Computed values

With HSE06 ΔSCF on r²SCAN+rVV10 geometries, we obtain for an O atom (in H2IO3Si; bonded to O and Si) of the adsorbed product of the step O-SiH2I* + O3 → O-SiHI(OOOH)* (earlier: SiH2I2 binds at O-H and loses I as HI) on hydroxylated α-cristobalite SiO₂(101) (single silanols, 4.9 OH/nm²) (coverage 0.61 per nm²) (remark: its lab check passed, but had no case like this; the product may have lower forms) an O 1s binding energy (referenced to the vacuum level of the adsorbate-free surface, calibrated to one measured line) of 539.07 eV and an oxygen 1s core-electron binding energy shift (ΔCEBE) from the same level in the substrate of 1.11 eV.